Within HSE06, VSiC2 in P-4m2 is found to have a total magnetic moment per atom of 0.2 μ_B/atom.